Calculated properties

monoclinic Ba3Sr2CaTe6 [C2/m, monoclinic] was studied in r2SCAN+rVV10, where its specific heat c_v at 298 K equals 0.211 kJ/(kg K).

Ba2RhOF6 [Cc] was studied in r2SCAN, where its formation energy from the elements equals -3.13 eV per atom.

InSbO4 [P21/c] was studied in r2SCAN, where its r.m.s. amplitude of vibration of indium parallel to the a axis at 298 K equals 0.067 Å, its √⟨u_b²⟩ of In at 298 K equals 0.069 Å, its rms vibrational amplitude of indium in the c direction at 298 K equals 0.065 Å, its r.m.s. amplitude of vibration of antimony parallel to the a axis at 298 K equals 0.053 Å, its √⟨u_b²⟩ of Sb at 298 K equals 0.054 Å and its rms vibrational amplitude of antimony in the c direction at 298 K equals 0.052 Å.

Within r2SCAN+U and HSE06, monoclinic CaFeSi2O6 [C2/c, monoclinic] is found to have a frequency ω of the strongest infrared-active mode of 862 cm⁻¹, an intensity of the strongest IR band of 1068 km/mol, a total IR intensity of 7131 km/mol and a maximum polar-mode LO frequency ω_LO of 1133 cm⁻¹.